[DFT-PBEsol] Ca4Cu3AuGa2 (Cm), -1% biaxial strain in the (001) plane: volume per atom = 20.3 Å³ per atom